Simulation summary

We ran BLYP on the (010) YSc4N5 surface (Immm) (9.2 Å film) and found that its electron affinity is 2.7 eV.
When a sheet of TiSnSe4 (C2/m) (1 layer) is calculated with PET-OMat-S (machine-learned potential) (remark: doubtful: it includes the strain energy of another functional's geometry), the formation energy is -0.7 eV/atom.